Computed values

At the PBEsol on HSE06 geometries level, Cl on O's site next to interstitial F in monoclinic ZrO2 (space group P21/c) (charge +1, spin 1/2, on the O site with 3 Zr at a mean 2.09 Å, about C1 symmetry, nucleus: Cl with 1 O at 2.21 Å, 4 Zr at 2.47 to 2.92 Å and 1 F at 2.49 Å, part of the defect, 2.21 Å from the atom with the most spin) (remark: this charge is never the stable one) shows a quadrupole coupling eQVzz/h of ³⁵Cl of -29.5 MHz and a net spin on the atom (in its Voronoi cell) of 0.268 electrons.